Computed values

Calculations on the gas-phase reaction Ru(tfac)2 → Ru(tfac) + tfac (tfac: trifluoroacetylacetonato) with ωB97M-V//PBE0-D3(BJ) (remark: not checked against measurements; a ground state's spin is unsure) yield a bond dissociation enthalpy at 298 K of 434.8 kJ/mol, a Gibbs energy of reaction at 298 K and 1 bar of 369 kJ/mol, a Gibbs energy of reaction at 500 K and 1 bar of 322 kJ/mol and a Gibbs energy of reaction at 700 K and 1 bar of 275 kJ/mol. With ωB97M-V/C-PCM//B3LYP-D4, we obtain for Si–Ge bond cleavage in Si(GeH<sub>3</sub>)F<sub>2</sub>-GeH<sub>3</sub> (a cluster model of SiGe) by F⁻ in aqueous solution (1 M etchant, 3 more waters treated explicitly, associative channel) (remark: this method missed its lab check; no saddle was found, so a constrained structure stands in for it) a Gibbs energy of the first transition state relative to the separated reactants (Si-F forms, 25 °C) of 39.3 kJ/mol. With DD-r2SCAN, we obtain for a substitutional B dopant complexed with a substitutional B dopant in C (Fd-3m) (minimum-energy configuration at every charge state) a lowest principal value of the elastic dipole (positive if it expands the crystal) (charge -1, Fermi level at the valence band top) of 7.2 eV, a middle principal value of the elastic dipole (positive if it expands the crystal) (charge -1, Fermi level at the valence band top) of 13.5 eV and a highest principal value of the elastic dipole (positive if it expands the crystal) (charge -1, Fermi level at the valence band top) of 13.5 eV. Calculations on phenol adsorbed on bare Mo(110) (coverage 0.89 per nm², intact) with vdW-DF2 (remark: the same calculation in r2SCAN+rVV10 missed its lab check) yield an adsorption energy (negative if bound) of -0.95 eV. With r2SCAN+rVV10, we obtain for the reaction Ru(EtCp)2 → C14H17Ru* + H* (by C-H scission; Ru(EtCp)2 = bis(ethylcyclopentadienyl)ruthenium) at a full inhibitor layer of 3-hexyne (bound by hexyne → C6H9* + ½ H2; 3.4 per nm²), less one molecule per cell, on bare Co(0001) (1.47 nm² cell) a reacting C-H distance at the transition state of 1.62 Å, a reacting H-Co distance at the transition state of 1.55 Å and a reacting C-Co distance at the transition state of 2.01 Å. Calculations on the reaction CH2* → CH* + H* on Si-terminated C54-TiSi2(111) with harmonic transition-state theory on rev-vdW-DF2 (remark: this method missed its lab check on barriers) yield a log10 of the forward rate constant in s⁻¹ (200 °C) of 7.4, a log10 of the forward rate constant in s⁻¹ (300 °C) of 8.4, a log10 of the forward rate constant in s⁻¹ (400 °C) of 9.1 and a log10 of the backward rate constant in s⁻¹ (300 °C, per site at unit coverages) of 7.2. Calculations on SiMe3(OMe) adsorbed on bare β-Mo2N(001) (adsorbed without dissociation, 0.69/nm²) with vdW-DF2 (remark: the surface is metastable, as it has a lower form) yield a shortest bond from adsorbate O to surface Mo of 2.45 Å. Calculations on a substitutional chlorine impurity (Cl_O) in amorphous InGaZnO<sub>4</sub> prepared by melt quenching at 3 K/ps (O position with an original first shell of Ga at 1.87 Å, Zn at 2.06 Å and In at 2.12 Å, E<sub>C</sub> − E<sub>F</sub> = 0, w.r.t. ½Cl<sub>2</sub> and ½O<sub>2</sub>) with HSE06 (relaxed in HSE06) (remark: a learned potential made the glass; not checked against measurements; one site in one model) yield a formation energy (charge +1) of 1.10 eV and a formation energy (charge -1) of 2.55 eV. With HSE06 (partly with r2SCAN force constants) + T-matrix and Boltzmann transport, we obtain for a Sb atom occupying a P lattice site in zinc-blende BP (F-43m) (neutral defects at 1e20 cm⁻³) (remark: the same calculation in r2SCAN missed its lab check) a lattice thermal conductivity at 300 K (free paths limited by boundaries to 20 nm) of 28.2 W/(m K), a lattice thermal conductivity at 300 K (free paths limited by boundaries to 100 nm) of 62.8 W/(m K) and a lattice thermal conductivity at 300 K (free paths limited by boundaries to 1000 nm) of 100 W/(m K). With LAK on r2SCAN geometries, we obtain for an H atom (neighbours Ga at 1.72 Å (which has 3 O), Zn at 1.77 Å (3 O); nearest O at 2.84 and 2.98 Å) at an O vacancy holding one H (charge +1; as H on metal; the missing O was bonded to 2 Ga and 1 Zn; nearest metals Ga at 1.9 Å, Zn at 1.9 Å, Ga at 2.4 Å, Ga at 3.7 Å and Zn at 3.9 Å) in amorphous oxide with a metal composition of In:Ga:Zn = 1:3:2 (remark: such values missed their lab check, which had only other elements; a learned potential made the glass) a quadrupole coupling C_Q of ²H of 0.064 MHz and a field-gradient asymmetry η of 0.33. Calculations on a single gas-phase pair of neutral Cr and Kr atoms (unrestricted formalism, lowest electronic state obtained) with scalar-relativistic r2SCAN (remark: spin-contaminated, so the true ground state's may differ) yield a net number of unpaired spins (0.35 Å apart) of 0.00. With HSE06, we obtain for a silicon–nitrogen divacancy in sinoite (Si<sub>2</sub>N<sub>2</sub>O) (charge 0, spin 1/2, about C1 symmetry, nucleus: O with 2 Si at 1.66 Å, 3.0 Å from the atom with the most spin) a net p spin on the atom (in its PAW sphere) of 0.007 electrons. Calculations on Ga-doped monoclinic Hf<sub>0.5</sub>Zr<sub>0.5</sub>O<sub>2</sub> (P21/c) with Ga on 6.25% of cation sites and charge-compensating vacancies on 1.56% of O sites (polar-phase (001) in-plane lattice, ε<sub>∥</sub> = 0%, this phase in its lowest-energy epitaxial orientation, single quasirandom Hf<sub>15</sub>Zr<sub>15</sub>Ga<sub>2</sub>O<sub>63</sub> supercell) with r2SCAN+rVV10 (remark: not checked against measurements) yield an energy relative to the polar Pca21 film of -25.2 meV per formula unit. With r2SCAN + spin-orbit coupling, we obtain for Ti<sub>2</sub>AlN MAX phase (remark: not checked against measurements) a Fermi surface area summed over both spins of 22.1 Å⁻², a mean Fermi velocity of 4.33 ×10⁵ m/s and a density of states at the Fermi level of 0.458 states/(eV atom). Calculations on a N atom occupying an O lattice site complexed with a F atom occupying an O lattice site in beta-Ga<sub>2</sub>O<sub>3</sub> (C2/m) (minimum-energy configuration at every charge state) with DD-r2SCAN (remark: the pair may not be bound; not checked against measurements) yield a lowest principal value of the elastic dipole (positive if it expands the crystal) (charge +2, Fermi level at the valence band top) of -3.7 eV, a middle principal value of the elastic dipole (positive if it expands the crystal) (charge +2, Fermi level at the valence band top) of 8.2 eV and a highest principal value of the elastic dipole (positive if it expands the crystal) (charge +2, Fermi level at the valence band top) of 11.5 eV. With r2SCAN on r2SCAN+rVV10 geometries, we obtain for reacted H2S (split into SH (on Al) and H (on N)) on bare AlN(10-10) surface (coverage 1.08 × 10¹⁴ cm⁻²) (remark: other products may be lower) a shift of the vacuum level by the adsorbate (relative to the adsorbate-free surface) of 0.43 eV. Calculations on an O atom (bonded to 2 In and 2 Zn; 3.76 Å from the defect) at interstitial H (charge +1; as a hydroxyl; nearest metals Ga at 2.4 Å, Zn at 2.5 Å, Zn at 2.6 Å, Zn at 2.8 Å and Ga at 2.9 Å) in amorphous oxide with a metal composition of In:Ga:Zn = 1:1:2 with LAK on r2SCAN geometries (remark: such values missed their lab check; a learned potential made the glass) yield a quadrupole coupling C_Q of ¹⁷O of -1.83 MHz. With r2SCAN, we obtain for an interstitial C atom in Al<sub>2</sub>Lu (Fd-3m) a relaxation volume (192-site supercell) of 10.8 Å³ and a distance from the defect atom to the nearest Al atom of 1.96 Å. With r2SCAN, we obtain for N on O's site in amorphous In-Ga-Zn oxide (In:Ga:Zn = 2:1:1) (at an O site originally bonded to Zn at 1.99 Å, Zn at 2.02 Å, In at 2.15 Å, In at 2.17 Å) (remark: a learned potential made the glass; not checked against measurements, and a related check on crystals missed; one site in one model) a reaction energy of filling the O vacancy (negative if favourable) (from ½N2, charge 0 when empty and -1 when filled, Fermi level at the conduction band minimum) of 0.08 eV and a reaction energy of filling the O vacancy (negative if favourable) (from ½N2, charge +2 when empty and -1 when filled, Fermi level at the conduction band minimum) of -0.02 eV. Calculations on the cleavage of the Ge–Si bond by HF in water for the GeHF<sub>2</sub>-SiH<sub>3</sub> cluster model of SiGe (with 3 extra water molecules treated explicitly, 1 mol L⁻¹ etchant, direct pathway involving no adduct) with r2SCAN-D4/SMD//B3LYP-D4 (remark: this method missed its lab check; the change with temperature is unreliable; ωB97M-V's barriers for Ge and SiGe are far above those from measured etch rates) yield a log10 of the Eyring rate per bond in s⁻¹ (80 °C, 1 mol/L of etchant) of -12.1. With rev-vdW-DF2, we obtain for a vacancy of Se in free-standing monolayer WSSe (Janus 2H) (remark: such values missed their lab check) a transition level above valence band (0/-1) of 1.60 eV, a transition level below conduction band (0/-1) of 0.14 eV and a transition level relative to the vacuum level (0/-1) of -4.04 eV. With CCSD(T)//ωB97X-D3(BJ), we obtain for gaseous TaCl3 (name: tantalum trichloride) (remark: not checked against measurements; a ground state's spin is unsure; spin-contaminated) a vertical electron affinity of 1.14 eV. Calculations on tricarbonyl(trimethylenemethane)ruthenium adsorbed on a full inhibitor layer of butylamine (bound by BuNH2 → C4H10N* + ½ H2; 5.6 per nm²), less one molecule per cell, on bare TiN(100) (1.78 nm² cell) with transition-state theory on optB88-vdW//r2SCAN+rVV10 (remark: not checked against measurements; its electronic state is in doubt; with estimated vibrations) yield a Arrhenius activation energy of molecular desorption (250 °C) of 0.81 eV, a log10 of the rate constant of molecular desorption in s⁻¹ (150 °C) of 7.9, a log10 of the rate constant of molecular desorption in s⁻¹ (250 °C) of 9.7 and a log10 of the rate constant of molecular desorption in s⁻¹ (350 °C) of 11.0. With r2SCAN+rVV10//rev-vdW-DF2, we obtain for loss of a C atom from COH* to the Cu(111) surface, leaving OH* + C* (remark: the same calculation in rev-vdW-DF2 missed its lab check) an activation barrier from the adsorbed reactant of 2.09 eV. Calculations on the aqueous-phase reaction of HO<sub>2</sub>⁻ with the silicon cluster model Si(SiH<sub>3</sub>)<sub>2</sub>(OH)-SiH<sub>3</sub> that breaks the Si–Si bond but not the O–O bond (1 M etchant, 3 more waters treated explicitly, associative channel) with r2SCAN-D4/SMD//B3LYP-D4 (remark: this method missed its lab check) yield a Gibbs energy of the product complex relative to the separated reactants (25 °C) of -81.8 kJ/mol. Calculations on CNH<sub>2</sub>(a) → NH<sub>2</sub>(a) + C(a) on a tetragonal WSi<sub>2</sub>(112) slab terminated by Si with r2SCAN+rVV10//rev-vdW-DF2 (remark: not checked against measurements; the surface itself rearranges) yield a reaction energy (each species adsorbed separately) of -0.57 eV. Calculations on the gas-phase ion-pair formation e⁻ + Sc(OMe)3 → Sc(OMe)2⁺ + OCH3⁻ + e⁻ with B2GP-PLYP-D3(BJ)//ωB97X-D3(BJ) (remark: not checked against measurements) yield a thermochemical threshold energy at 0 K of 9.13 eV. With transition-state theory on r2SCAN+rVV10, we obtain for (benzene)(1,3-cyclohexadiene)ruthenium adsorbed on a full inhibitor layer of bis(dimethylamino)dimethylsilane (bound by SiMe2(NMe2)2 → SiC6H17N2* + ½ H2; 1.9 per nm²) on Ru(0001) (clean surface) (surface cell area 1.57 nm², p = 10 Pa) (remark: not checked against measurements; with estimated vibrations) a log10 of the equilibrium fractional coverage by the intact molecule, ignoring reactions (250 °C) of -7.3. Calculations on the Mg–vacancy pair moving on the Al sublattice in face-centered cubic Al (path: the lowest for long-range travel) with r2SCAN (remark: a rival form or path lies close; the same calculation in PBEsol missed its lab check) yield a lowest principal value of the saddle's elastic dipole less the ground state's orientation average (positive if it expands the crystal) of -0.5 eV, a middle principal value of the saddle's elastic dipole less the ground state's orientation average (positive if it expands the crystal) of 0.8 eV and a highest principal value of the saddle's elastic dipole less the ground state's orientation average (positive if it expands the crystal) of 6.1 eV. Calculations on the reaction NH2* + BuSH → SBu* + NH3 (BuSH = butanethiol) on aminated monoclinic HfO<sub>2</sub>(001) surface with 3.8 NH<sub>2</sub> and 3.8 OH groups per nm² (all in bridging sites) (A = 1.06 nm² per cell) with r2SCAN+rVV10 (remark: the slab has a lower form) yield a zero-point correction to the transition-state energy (relative to the separated reactants) of -0.02 eV. With r2SCAN+rVV10, we obtain for the etch step PF3(g) → F (on 3 Sr and 1 Ti) + PF2 (on 1 O and 2 Sr) (PF3 breaking its P-F bond) on pristine tetragonal SrTiO<sub>3</sub>(001) with SrO termination (surface area of 1.21 nm² per cell) a zero-point correction to the reaction energy (from the separated reactants to the product) of 0.02 eV. Calculations on the entrance-channel complex of the gas-phase C<sub>6</sub>H<sub>5</sub>NH<sub>2</sub> + Si(OCH<sub>3</sub>)(OSiH<sub>3</sub>)<sub>3</sub> → Si(OH)(OSiH<sub>3</sub>)<sub>3</sub> + C<sub>6</sub>H<sub>5</sub>NHCH<sub>3</sub> reaction (singlet; second reactant: a molecular model of a methoxy group; surface modeled: silica) with PW6B95-D3(BJ)//ωB97X-D3(BJ) (remark: not checked against measurements) yield an enthalpy at 298 K relative to the separated reactants of -35.6 kJ/mol.